Relaxed structures from a DFT study of C on Si's site at the Si core of the basal 90° Shockley partial in SiC (P63mc)

They can include metastable forms and reference structures, such as a clean host or a free molecule. Learned potentials proposed many of the starting structures, and made any amorphous part.

The defect in the dipole's cell (C449Si447, charge -2), relaxed in r2SCAN:
896
Lattice="19.5304 -20.1947 -1.4829 17.7455 20.1947 1.5496 0 0 12.3107" pbc="T T T"
C 7.012 -2.983 -0.083
Si 5.333 -2.256 -0.098
C 19.113 -17.967 -0.007
Si 20.905 -17.344 -0.017
C 15.698 -15.422 0.011
C 20.989 -15.449 0.002
Si 17.466 -14.801 0.01
Si 22.779 -14.823 0.003
C 17.503 -12.906 0.023
C 22.818 -12.918 0.024
Si 15.736 -12.282 0.026
Si 21.044 -12.283 0.025
Si 26.391 -12.306 0.044
C 10.429 -10.427 0.029
C 15.737 -10.399 0.038
C 21.054 -10.388 0.039
C 26.401 -10.389 0.048
Si 13.962 -9.787 0.039
Si 19.273 -9.759 0.041
Si 24.621 -9.738 0.044
C 8.648 -7.96 0.006
Si 10.42 -7.366 0.039
C 31.811 -5.297 0.041
Si 6.935 -4.858 -0.031
Si 28.183 -4.549 0.045
C 33.746 -2.807 0.021
C 28.165 -2.597 0.033
Si 31.978 -2.121 0.02
C 13.94 -7.905 0.052
C 19.25 -7.863 0.054
C 24.617 -7.824 0.052
C 29.973 -7.813 0.053
Si 15.695 -7.262 0.058
Si 21.023 -7.226 0.055
Si 26.401 -7.16 0.054
C 10.411 -5.514 0.061
C 15.641 -5.378 0.077
C 20.966 -5.338 0.067
C 26.385 -5.246 0.058
Si 12.137 -4.824 0.081
Si 17.39 -4.728 0.076
Si 22.738 -4.685 0.066
C 12.081 -2.937 0.125
C 17.271 -2.836 0.091
C 22.616 -2.797 0.076
Si 15.479 -2.22 0.109
Si 20.794 -2.186 0.08
Si 26.243 -2.053 0.068
C 15.247 -0.334 0.135
C 20.568 -0.304 0.088
C 25.941 -0.207 0.104
Si 18.768 0.321 0.096
Si 24.108 0.361 0.083
Si 10.319 -2.411 0.153
Si 13.424 0.278 0.187
C 9.895 -0.576 0.45
C 8.308 -0.561 1.102
C 29.632 -0.085 1.294
Si 7.89 -2.395 1.443
C 2.935 -0.318 1.429
Si 4.76 0.293 1.375
C 4.941 2.185 1.438
Si 6.779 2.77 1.442
Si 18.245 -17.333 1.535
C 23.661 -15.469 1.538
C 18.333 -15.44 1.546
Si 20.112 -14.811 1.544
Si 7.768 -7.359 1.539
C 7.779 -5.501 1.522
C 4.439 -2.878 1.454
Si 2.714 -2.214 1.463
Si 29.2 -1.971 1.512
C 34.901 -0.287 1.548
Si 36.691 0.335 1.537
Si 31.422 0.401 1.494
Si 33.367 2.883 1.55
Si 28.186 2.958 1.53
C 6.822 4.679 1.496
C 28.194 4.83 1.549
Si 10.429 10.453 1.543
C 15.8 12.313 1.536
C 21.1 12.28 1.536
Si 17.584 12.934 1.533
Si 22.873 12.881 1.537
Si 12.239 12.995 1.534
C 17.646 14.826 1.516
C 22.909 14.759 1.515
Si 14.098 15.497 1.519
Si 19.435 15.452 1.509
C 19.558 17.349 1.481
Si 17.813 17.998 1.49
Si 14.833 -14.783 1.552
C 14.86 -12.897 1.563
C 20.154 -12.911 1.561
C 25.491 -12.94 1.576
Si 13.09 -12.285 1.565
Si 18.384 -12.283 1.564
Si 23.714 -12.289 1.568
C 13.088 -10.414 1.574
C 18.389 -10.394 1.577
C 23.727 -10.385 1.58
Si 11.312 -9.819 1.57
Si 16.613 -9.768 1.58
Si 21.943 -9.75 1.58
Si 27.292 -9.734 1.589
C 11.301 -7.953 1.578
C 16.587 -7.877 1.594
C 21.928 -7.848 1.592
C 27.297 -7.809 1.591
Si 13.052 -7.305 1.592
Si 18.351 -7.243 1.596
Si 23.708 -7.2 1.592
Si 29.08 -7.15 1.591
C 13.017 -5.429 1.615
C 18.292 -5.356 1.61
C 23.665 -5.306 1.601
C 29.093 -5.222 1.584
Si 9.542 -4.924 1.601
Si 14.75 -4.755 1.62
Si 20.052 -4.711 1.608
Si 25.448 -4.627 1.599
Si 30.918 -4.628 1.578
C 14.647 -2.862 1.647
C 19.927 -2.821 1.618
C 25.353 -2.735 1.607
C 30.994 -2.725 1.561
Si 18.123 -2.202 1.628
Si 34.672 -2.178 1.556
Si 23.495 -2.149 1.611
C 17.909 -0.317 1.636
C 23.232 -0.276 1.618
Si 21.43 0.336 1.617
C 10.508 2.086 1.645
C 15.933 2.203 1.633
C 21.249 2.228 1.608
C 31.608 2.284 1.55
C 26.437 2.369 1.6
Si 12.302 2.771 1.64
Si 17.7 2.837 1.617
Si 22.998 2.864 1.601
C 12.236 4.675 1.598
C 17.612 4.727 1.595
C 22.923 4.754 1.586
Si 8.628 5.293 1.559
Si 14.02 5.335 1.594
Si 19.381 5.363 1.588
Si 24.674 5.41 1.58
Si 29.951 5.431 1.562
C 8.638 7.225 1.553
C 13.991 7.244 1.573
C 19.338 7.257 1.573
C 24.644 7.288 1.573
C 29.956 7.309 1.574
Si 12.204 7.873 1.566
Si 17.559 7.88 1.571
Si 22.873 7.883 1.571
Si 28.182 7.903 1.572
C 12.206 9.785 1.551
C 17.55 9.772 1.555
C 22.858 9.76 1.559
Si 15.776 10.412 1.551
Si 21.091 10.392 1.554
Si 26.399 10.367 1.566
C 9.557 -3.091 1.664
Si 12.865 -2.263 1.673
Si 16.102 0.308 1.661
Si 26.691 0.52 1.726
C 12.573 -0.378 1.754
Si 10.703 0.185 1.888
Si 7.492 0.206 2.751
C 5.621 -0.361 2.885
Si 28.826 0.544 2.895
Si 6.935 -4.858 3.047
C 7.012 -2.983 2.995
Si 5.334 -2.256 2.98
Si 2.075 0.322 2.98
C 7.686 2.106 2.97
C 2.246 2.214 2.999
Si 4.057 2.828 2.987
Si 5.932 5.337 3.036
Si 22.07 15.419 3.046
C 16.901 17.365 3.034
C 19.107 -17.968 3.07
Si 20.901 -17.345 3.06
C 15.692 -15.426 3.089
C 20.988 -15.45 3.079
Si 17.462 -14.804 3.088
Si 22.778 -14.824 3.08
C 17.502 -12.908 3.101
C 22.818 -12.918 3.102
Si 15.736 -12.282 3.104
Si 21.043 -12.284 3.102
Si 26.39 -12.306 3.122
C 10.428 -10.429 3.106
C 15.736 -10.4 3.116
C 21.053 -10.389 3.116
C 26.4 -10.39 3.125
Si 13.961 -9.787 3.116
Si 19.272 -9.759 3.119
Si 24.621 -9.738 3.121
C 8.648 -7.961 3.084
C 13.94 -7.906 3.13
C 19.249 -7.863 3.132
C 24.616 -7.824 3.13
C 29.972 -7.814 3.131
Si 10.42 -7.366 3.116
Si 15.695 -7.262 3.135
Si 21.022 -7.226 3.133
Si 26.401 -7.16 3.131
C 10.411 -5.514 3.139
C 20.965 -5.337 3.144
C 31.81 -5.303 3.117
C 26.384 -5.244 3.135
Si 22.738 -4.685 3.142
Si 28.18 -4.543 3.116
C 22.614 -2.796 3.148
C 33.736 -2.803 3.096
C 28.169 -2.57 3.095
Si 31.959 -2.131 3.096
C 32.231 -0.252 3.062
Si 34.027 0.351 3.076
C 34.212 2.242 3.089
C 23.862 2.256 3.145
C 29.013 2.394 3.087
Si 9.544 2.695 3.137
Si 20.358 2.848 3.145
Si 25.58 2.943 3.136
Si 30.766 2.934 3.09
C 9.528 4.63 3.116
C 14.933 4.712 3.137
C 20.274 4.736 3.128
C 25.55 4.815 3.12
C 30.818 4.813 3.102
Si 11.321 5.302 3.128
Si 16.71 5.354 3.13
Si 22.035 5.374 3.123
Si 27.312 5.43 3.1
C 11.311 7.226 3.107
C 16.67 7.254 3.112
C 21.996 7.263 3.111
C 27.3 7.303 3.107
Si 9.532 7.875 3.092
Si 14.885 7.878 3.109
Si 20.222 7.879 3.109
Si 25.525 7.893 3.109
C 9.538 9.797 3.082
C 14.881 9.777 3.093
C 20.208 9.765 3.095
C 25.513 9.761 3.105
Si 13.104 10.427 3.087
Si 18.439 10.404 3.091
Si 23.741 10.375 3.096
C 13.125 12.338 3.074
C 18.458 12.3 3.074
C 23.74 12.252 3.08
Si 20.235 12.916 3.071
Si 14.918 12.953 3.073
C 14.976 14.846 3.059
C 20.29 14.806 3.052
Si 16.777 15.469 3.053
C 15.641 -5.378 3.154
Si 12.138 -4.824 3.158
Si 17.39 -4.728 3.153
C 12.082 -2.937 3.203
C 17.272 -2.836 3.168
Si 10.319 -2.411 3.231
Si 15.479 -2.22 3.186
Si 20.792 -2.184 3.154
Si 26.214 -2.053 3.156
C 15.248 -0.334 3.211
C 20.562 -0.303 3.153
C 25.808 -0.218 3.223
Si 18.765 0.322 3.167
Si 24.039 0.362 3.18
C 13.242 2.172 3.19
C 18.6 2.216 3.156
Si 15.017 2.819 3.169
Si 13.425 0.278 3.264
C 9.896 -0.577 3.528
C 8.309 -0.561 4.18
C 4.439 -2.878 4.532
Si 7.89 -2.395 4.52
Si 2.714 -2.214 4.54
C 2.935 -0.318 4.507
C 29.601 -0.178 4.533
Si 4.76 0.293 4.453
C 4.941 2.185 4.516
Si 6.779 2.77 4.519
Si 18.241 -17.335 4.612
C 23.66 -15.469 4.615
C 18.332 -15.441 4.623
Si 14.829 -14.787 4.631
Si 20.111 -14.812 4.622
C 14.858 -12.899 4.641
C 20.154 -12.912 4.638
Si 13.09 -12.285 4.643
Si 18.383 -12.284 4.642
Si 23.714 -12.289 4.645
Si 11.311 -9.821 4.648
Si 7.768 -7.36 4.617
C 7.78 -5.501 4.6
C 30.995 -2.749 4.641
Si 34.663 -2.179 4.633
Si 29.195 -2.021 4.624
C 34.875 -0.287 4.619
Si 36.678 0.334 4.611
Si 31.384 0.386 4.597
C 31.586 2.275 4.628
Si 33.354 2.877 4.629
Si 28.166 2.985 4.64
C 6.822 4.679 4.573
C 28.182 4.848 4.643
Si 8.628 5.293 4.637
Si 29.947 5.432 4.644
C 8.638 7.225 4.631
C 24.644 7.291 4.65
Si 12.204 7.873 4.644
Si 17.56 7.88 4.648
Si 22.873 7.884 4.648
C 12.206 9.786 4.628
C 17.55 9.772 4.633
C 22.857 9.76 4.637
Si 15.776 10.412 4.629
Si 21.091 10.392 4.631
Si 26.398 10.366 4.644
Si 10.429 10.452 4.621
C 15.8 12.313 4.614
C 21.1 12.28 4.614
Si 17.584 12.934 4.611
Si 22.873 12.881 4.614
Si 12.239 12.991 4.611
C 17.645 14.826 4.594
C 22.909 14.759 4.593
Si 14.095 15.497 4.595
Si 19.435 15.452 4.586
C 19.557 17.349 4.559
Si 17.811 17.998 4.568
C 18.014 19.893 4.555
C 25.491 -12.941 4.654
C 13.088 -10.414 4.652
C 18.389 -10.394 4.655
C 23.727 -10.385 4.657
Si 16.613 -9.768 4.657
Si 21.943 -9.75 4.658
Si 27.292 -9.734 4.667
C 11.301 -7.954 4.656
C 16.587 -7.877 4.672
C 21.927 -7.848 4.669
C 27.296 -7.809 4.669
Si 13.052 -7.306 4.67
Si 18.351 -7.242 4.673
Si 23.707 -7.201 4.67
Si 29.077 -7.149 4.668
C 13.017 -5.429 4.693
C 18.292 -5.355 4.688
C 23.661 -5.308 4.679
C 29.089 -5.218 4.661
Si 9.542 -4.924 4.679
Si 14.75 -4.755 4.698
Si 20.053 -4.71 4.686
Si 25.443 -4.632 4.678
Si 30.92 -4.641 4.657
C 9.557 -3.092 4.742
C 14.648 -2.861 4.725
C 19.928 -2.819 4.695
C 25.337 -2.745 4.688
Si 18.123 -2.2 4.706
Si 23.477 -2.147 4.691
C 17.909 -0.315 4.712
C 23.166 -0.279 4.699
Si 16.102 0.309 4.738
Si 21.395 0.335 4.696
C 10.508 2.086 4.723
C 15.933 2.203 4.711
C 21.238 2.23 4.686
C 26.424 2.375 4.682
Si 12.303 2.771 4.717
Si 17.699 2.837 4.694
Si 22.986 2.87 4.68
C 12.236 4.675 4.675
C 17.613 4.727 4.672
C 22.92 4.758 4.664
Si 14.021 5.335 4.672
Si 19.381 5.363 4.666
Si 24.671 5.414 4.658
C 13.991 7.243 4.651
C 19.339 7.257 4.65
C 29.956 7.309 4.652
Si 28.18 7.9 4.65
Si 12.866 -2.263 4.75
C 12.574 -0.378 4.832
Si 26.59 0.507 4.824
Si 10.704 0.185 4.965
Si 7.492 0.206 5.828
C 5.622 -0.361 5.962
C 7.686 2.106 6.048
C 19.107 -17.969 6.146
Si 20.901 -17.345 6.137
Si 6.935 -4.858 6.124
C 7.012 -2.983 6.073
Si 5.334 -2.256 6.058
Si 2.071 0.321 6.055
Si 28.734 0.519 6.134
C 2.244 2.214 6.076
Si 4.056 2.828 6.064
Si 5.932 5.337 6.114
Si 20.234 12.916 6.149
C 14.975 14.847 6.136
C 20.29 14.806 6.129
Si 22.07 15.419 6.123
Si 16.775 15.47 6.13
C 16.895 17.367 6.111
C 15.693 -15.426 6.167
C 20.988 -15.45 6.156
Si 17.462 -14.804 6.165
Si 22.778 -14.824 6.158
C 17.502 -12.908 6.178
C 22.818 -12.918 6.179
Si 15.736 -12.282 6.182
Si 21.043 -12.284 6.18
Si 26.39 -12.306 6.2
C 10.428 -10.429 6.185
C 15.737 -10.4 6.193
C 21.053 -10.389 6.194
C 26.4 -10.389 6.203
Si 13.961 -9.787 6.194
Si 19.272 -9.759 6.196
Si 24.62 -9.739 6.199
C 8.648 -7.961 6.161
C 13.94 -7.905 6.207
C 19.249 -7.863 6.209
C 24.615 -7.825 6.207
C 29.971 -7.813 6.208
Si 10.42 -7.366 6.194
Si 15.695 -7.262 6.213
Si 21.022 -7.226 6.21
Si 26.4 -7.161 6.209
C 10.411 -5.514 6.216
C 15.642 -5.377 6.232
C 20.964 -5.337 6.222
C 31.811 -5.309 6.196
C 26.381 -5.247 6.214
Si 12.138 -4.824 6.236
Si 17.391 -4.727 6.231
Si 22.736 -4.686 6.221
Si 28.176 -4.544 6.202
C 17.273 -2.835 6.247
C 22.609 -2.798 6.23
C 33.733 -2.805 6.176
C 28.161 -2.575 6.191
Si 20.788 -2.182 6.235
Si 26.196 -2.052 6.23
Si 31.954 -2.138 6.178
C 20.547 -0.302 6.239
C 32.217 -0.256 6.153
Si 18.758 0.322 6.249
Si 23.982 0.362 6.249
Si 34.015 0.35 6.158
C 18.597 2.216 6.235
C 34.206 2.24 6.166
C 23.848 2.259 6.221
C 29 2.378 6.176
Si 9.544 2.695 6.215
Si 15.018 2.819 6.247
Si 20.354 2.849 6.225
Si 30.754 2.922 6.174
Si 25.566 2.952 6.218
C 9.529 4.63 6.193
C 14.934 4.712 6.215
C 20.273 4.737 6.207
C 25.544 4.822 6.199
C 30.813 4.805 6.181
Si 11.321 5.302 6.205
Si 16.71 5.354 6.208
Si 22.035 5.375 6.203
Si 27.305 5.441 6.188
C 11.311 7.226 6.185
C 16.67 7.254 6.19
C 21.996 7.264 6.189
C 27.297 7.311 6.19
Si 9.531 7.875 6.17
Si 14.885 7.877 6.187
Si 20.222 7.88 6.187
Si 25.523 7.895 6.189
C 9.537 9.797 6.16
C 14.881 9.777 6.17
C 20.207 9.765 6.173
C 25.512 9.762 6.183
Si 13.104 10.427 6.165
Si 18.439 10.404 6.169
Si 23.74 10.376 6.174
C 13.125 12.337 6.152
C 18.458 12.3 6.152
C 23.74 12.253 6.158
Si 14.918 12.953 6.15
C 12.082 -2.937 6.28
Si 10.319 -2.411 6.309
Si 15.48 -2.219 6.264
C 15.25 -0.334 6.289
C 25.711 -0.235 6.277
Si 13.425 0.278 6.342
C 13.242 2.172 6.268
C 9.896 -0.577 6.606
C 8.309 -0.561 7.257
Si 4.76 0.293 7.53
C 4.439 -2.877 7.609
Si 7.89 -2.395 7.598
Si 2.714 -2.214 7.617
C 2.935 -0.318 7.582
C 4.941 2.185 7.593
Si 6.779 2.77 7.597
C 19.555 17.35 7.636
Si 17.808 17.998 7.645
C 18.007 19.893 7.629
Si 18.246 -17.333 7.689
C 23.661 -15.469 7.692
C 18.334 -15.44 7.701
Si 14.833 -14.784 7.709
Si 20.112 -14.811 7.699
C 14.86 -12.897 7.719
C 20.155 -12.911 7.716
C 25.491 -12.94 7.731
Si 13.091 -12.285 7.721
Si 18.384 -12.283 7.719
Si 23.714 -12.289 7.723
C 13.088 -10.413 7.73
C 18.39 -10.394 7.732
C 23.727 -10.385 7.735
Si 11.312 -9.819 7.726
Si 16.613 -9.768 7.735
Si 21.943 -9.75 7.735
Si 27.292 -9.734 7.745
C 11.301 -7.953 7.733
C 16.587 -7.877 7.749
C 21.927 -7.848 7.747
C 27.296 -7.809 7.747
Si 7.768 -7.359 7.694
Si 13.052 -7.305 7.748
Si 23.707 -7.201 7.748
Si 29.077 -7.148 7.747
C 7.78 -5.501 7.678
C 29.089 -5.217 7.743
Si 30.921 -4.641 7.735
C 30.998 -2.751 7.723
Si 34.663 -2.179 7.711
Si 29.197 -2.016 7.734
C 34.875 -0.287 7.696
C 29.622 -0.181 7.727
Si 36.677 0.334 7.688
Si 31.391 0.383 7.711
C 31.589 2.273 7.711
C 26.417 2.38 7.749
Si 33.355 2.877 7.709
Si 28.16 2.982 7.726
C 6.822 4.679 7.651
C 22.919 4.758 7.744
C 28.181 4.848 7.726
Si 8.628 5.293 7.714
Si 14.021 5.335 7.749
Si 19.381 5.363 7.745
Si 24.672 5.414 7.741
Si 29.946 5.432 7.724
C 8.638 7.225 7.708
C 13.991 7.244 7.728
C 19.339 7.257 7.728
C 24.644 7.291 7.731
C 29.956 7.309 7.73
Si 12.204 7.873 7.722
Si 17.56 7.88 7.726
Si 22.873 7.884 7.727
Si 28.18 7.9 7.732
C 12.206 9.786 7.706
C 17.55 9.772 7.71
C 22.857 9.76 7.715
Si 15.776 10.412 7.707
Si 21.091 10.392 7.709
Si 26.398 10.366 7.722
Si 10.428 10.453 7.698
C 15.799 12.314 7.691
C 21.1 12.28 7.692
Si 17.583 12.934 7.688
Si 22.873 12.881 7.692
Si 12.239 12.989 7.69
C 17.644 14.827 7.671
C 22.909 14.759 7.67
Si 14.094 15.495 7.674
Si 19.434 15.452 7.664
Si 18.351 -7.242 7.751
C 13.017 -5.429 7.771
C 18.292 -5.355 7.766
C 23.661 -5.308 7.757
Si 9.542 -4.924 7.756
Si 14.751 -4.755 7.775
Si 20.053 -4.71 7.764
Si 25.443 -4.631 7.757
C 9.557 -3.092 7.819
C 14.648 -2.861 7.802
C 19.928 -2.819 7.776
C 25.335 -2.747 7.767
Si 12.866 -2.263 7.828
Si 18.123 -2.2 7.786
Si 23.476 -2.146 7.771
C 17.909 -0.315 7.797
C 23.155 -0.28 7.785
Si 16.102 0.309 7.819
Si 21.39 0.335 7.782
Si 26.6 0.499 7.774
C 10.508 2.086 7.8
C 15.933 2.203 7.79
C 21.237 2.23 7.766
Si 12.303 2.771 7.795
Si 17.699 2.837 7.774
Si 22.986 2.87 7.761
C 12.236 4.675 7.753
C 17.612 4.727 7.751
C 12.574 -0.378 7.909
Si 10.704 0.185 8.043
Si 7.492 0.206 8.906
C 5.621 -0.361 9.039
Si 5.333 -2.256 9.135
Si 2.074 0.322 9.131
C 7.686 2.106 9.125
Si 4.057 2.828 9.141
C 19.113 -17.967 9.223
Si 20.905 -17.344 9.215
C 15.699 -15.421 9.245
C 20.99 -15.449 9.234
Si 17.466 -14.801 9.243
Si 22.779 -14.823 9.235
C 8.648 -7.96 9.239
Si 6.935 -4.858 9.202
C 7.012 -2.983 9.15
Si 34.03 0.35 9.243
C 2.246 2.214 9.152
C 34.213 2.242 9.244
Si 5.932 5.337 9.191
Si 9.531 7.875 9.248
C 9.537 9.797 9.237
C 14.881 9.777 9.248
Si 13.104 10.427 9.243
Si 18.439 10.404 9.246
C 13.125 12.337 9.231
C 18.458 12.3 9.229
C 23.74 12.252 9.236
Si 20.234 12.916 9.227
Si 14.918 12.953 9.228
C 14.975 14.846 9.215
C 20.29 14.806 9.206
Si 22.07 15.419 9.201
Si 16.775 15.47 9.208
C 16.895 17.366 9.189
C 17.504 -12.906 9.256
C 22.818 -12.918 9.257
Si 15.736 -12.282 9.26
Si 21.044 -12.283 9.258
Si 26.391 -12.306 9.277
C 10.429 -10.427 9.262
C 15.737 -10.399 9.271
C 21.053 -10.389 9.271
C 26.4 -10.389 9.281
Si 13.962 -9.787 9.272
Si 19.273 -9.759 9.274
Si 24.621 -9.738 9.277
C 13.94 -7.905 9.285
C 19.249 -7.863 9.287
C 24.617 -7.824 9.285
C 29.972 -7.814 9.286
Si 10.42 -7.366 9.271
Si 15.695 -7.262 9.291
Si 21.022 -7.226 9.288
Si 26.401 -7.159 9.287
C 10.411 -5.514 9.294
C 15.642 -5.377 9.31
C 20.965 -5.337 9.3
C 31.811 -5.304 9.277
C 26.384 -5.243 9.293
Si 12.138 -4.824 9.313
Si 17.39 -4.728 9.309
Si 22.737 -4.685 9.3
Si 28.181 -4.537 9.287
C 17.272 -2.835 9.325
C 22.613 -2.797 9.313
C 33.738 -2.805 9.256
C 28.171 -2.562 9.285
Si 15.479 -2.22 9.342
Si 20.791 -2.183 9.316
Si 31.961 -2.132 9.258
Si 26.208 -2.041 9.298
C 20.558 -0.302 9.33
C 32.238 -0.254 9.25
C 25.767 -0.221 9.321
Si 18.763 0.322 9.334
Si 24.024 0.361 9.311
Si 28.783 0.532 9.339
C 13.242 2.172 9.345
C 18.599 2.216 9.315
C 23.858 2.256 9.298
C 29.012 2.393 9.258
Si 9.544 2.695 9.292
Si 15.018 2.819 9.325
Si 20.357 2.848 9.305
Si 25.578 2.941 9.292
Si 30.763 2.929 9.253
C 9.528 4.63 9.271
C 14.933 4.712 9.293
C 20.274 4.737 9.287
C 25.549 4.816 9.281
C 30.818 4.811 9.259
Si 11.32 5.302 9.283
Si 16.71 5.354 9.286
Si 22.035 5.374 9.282
Si 27.311 5.429 9.274
C 11.311 7.226 9.262
C 16.67 7.254 9.268
C 21.996 7.263 9.268
C 27.299 7.304 9.273
Si 14.885 7.877 9.264
Si 20.222 7.879 9.265
Si 25.525 7.893 9.269
C 20.207 9.765 9.25
C 25.513 9.761 9.261
Si 23.741 10.375 9.252
C 12.082 -2.937 9.358
Si 10.319 -2.411 9.386
C 15.248 -0.334 9.368
Si 13.425 0.278 9.42
C 9.895 -0.577 9.683
C 8.308 -0.561 10.335
Si 4.759 0.293 10.607
C 4.439 -2.877 10.687
Si 7.89 -2.395 10.676
Si 2.714 -2.214 10.695
C 2.934 -0.318 10.66
C 4.941 2.185 10.671
Si 6.779 2.77 10.674
C 6.822 4.679 10.728
C 17.645 14.826 10.749
C 22.909 14.759 10.748
Si 19.434 15.452 10.741
C 19.557 17.349 10.713
Si 17.811 17.998 10.722
C 18.013 19.893 10.702
Si 18.253 -17.33 10.767
C 23.661 -15.468 10.77
C 18.337 -15.437 10.779
Si 14.832 -14.787 10.786
Si 20.114 -14.81 10.777
C 14.859 -12.899 10.796
C 20.156 -12.91 10.794
C 25.491 -12.94 10.809
Si 13.091 -12.285 10.798
Si 18.385 -12.282 10.797
Si 23.714 -12.289 10.801
C 13.088 -10.413 10.807
C 18.39 -10.393 10.81
C 23.727 -10.384 10.812
Si 11.313 -9.819 10.804
Si 16.613 -9.768 10.813
Si 21.943 -9.749 10.813
Si 27.292 -9.734 10.822
C 11.301 -7.953 10.811
C 16.587 -7.877 10.827
C 21.928 -7.848 10.824
C 27.297 -7.808 10.825
Si 7.768 -7.359 10.772
Si 13.052 -7.305 10.825
Si 18.351 -7.243 10.829
Si 23.708 -7.199 10.826
Si 29.08 -7.149 10.823
C 7.779 -5.501 10.755
C 13.017 -5.429 10.848
C 18.292 -5.356 10.844
C 23.664 -5.306 10.835
C 29.093 -5.221 10.819
Si 9.542 -4.923 10.834
Si 20.053 -4.711 10.842
Si 25.447 -4.626 10.834
Si 30.918 -4.626 10.812
C 25.35 -2.736 10.846
C 30.995 -2.725 10.802
Si 34.673 -2.178 10.788
Si 23.493 -2.147 10.849
Si 29.198 -1.961 10.841
C 34.902 -0.288 10.771
Si 36.691 0.335 10.764
Si 31.423 0.401 10.809
Si 26.728 0.508 10.803
C 21.247 2.228 10.845
C 31.61 2.285 10.787
C 26.441 2.365 10.826
Si 22.996 2.865 10.837
Si 33.367 2.884 10.786
Si 28.186 2.956 10.82
C 12.236 4.675 10.831
C 17.612 4.727 10.829
C 22.922 4.755 10.823
C 28.194 4.831 10.817
Si 8.628 5.293 10.792
Si 14.02 5.335 10.827
Si 19.381 5.363 10.822
Si 24.673 5.411 10.818
Si 29.951 5.431 10.802
C 8.638 7.225 10.786
C 13.991 7.244 10.806
C 19.338 7.257 10.806
C 24.644 7.289 10.809
C 29.957 7.309 10.808
Si 12.204 7.873 10.799
Si 17.559 7.88 10.804
Si 22.873 7.884 10.805
Si 28.182 7.903 10.809
C 12.206 9.786 10.784
C 17.55 9.772 10.788
C 22.857 9.76 10.793
Si 15.776 10.412 10.784
Si 21.091 10.392 10.787
Si 26.399 10.367 10.799
Si 10.429 10.453 10.776
C 15.799 12.313 10.769
C 21.1 12.28 10.769
Si 17.584 12.934 10.766
Si 22.873 12.881 10.769
Si 12.239 12.991 10.769
Si 14.095 15.496 10.753
Si 14.75 -4.755 10.853
C 9.557 -3.091 10.897
C 14.648 -2.861 10.88
C 19.927 -2.821 10.854
Si 12.866 -2.263 10.906
Si 18.123 -2.201 10.864
C 17.909 -0.317 10.875
C 23.217 -0.277 10.87
Si 16.102 0.308 10.897
Si 21.424 0.336 10.865
C 10.508 2.086 10.878
C 15.933 2.203 10.868
Si 12.302 2.771 10.873
Si 17.7 2.837 10.852
C 12.573 -0.378 10.987
C 29.641 -0.078 10.963
Si 10.704 0.185 11.121
Si 7.491 0.206 11.984
C 5.621 -0.361 12.117
Si 2.076 0.322 12.211
C 7.686 2.106 12.203
C 2.247 2.215 12.231
Si 4.058 2.828 12.219
C 32.305 -0.252 12.312
Si 34.065 0.353 12.315
C 29.053 0.618 12.275
C 29.041 2.212 12.321
C 34.224 2.245 12.321
Si 30.764 2.914 12.325
C 9.528 4.63 12.349
C 30.815 4.803 12.336
Si 5.932 5.338 12.269
Si 27.31 5.439 12.341
C 11.311 7.226 12.34
C 16.67 7.254 12.345
C 21.995 7.263 12.345
C 27.298 7.31 12.345
Si 9.531 7.875 12.326
Si 14.884 7.878 12.342
Si 20.222 7.879 12.342
Si 25.524 7.895 12.345
C 9.538 9.797 12.315
C 14.881 9.777 12.326
C 20.208 9.765 12.328
C 25.512 9.762 12.338
Si 13.104 10.427 12.321
Si 18.439 10.404 12.324
Si 23.74 10.376 12.329
C 13.125 12.338 12.309
C 18.458 12.3 12.307
C 23.74 12.253 12.313
Si 20.235 12.916 12.304
Si 14.918 12.953 12.306
C 14.977 14.846 12.292
C 20.29 14.806 12.284
Si 22.07 15.419 12.278
Si 16.778 15.469 12.286
C 16.902 17.365 12.267
C 13.242 2.172 12.423
C 18.602 2.215 12.391
C 23.875 2.252 12.375
Si 9.544 2.695 12.37
Si 15.017 2.819 12.403
Si 20.36 2.847 12.381
Si 25.592 2.935 12.364
C 14.933 4.712 12.371
C 20.274 4.736 12.363
C 25.554 4.811 12.355
Si 11.32 5.302 12.361
Si 16.71 5.355 12.364
Si 22.036 5.373 12.358
C 18.016 19.894 13.785
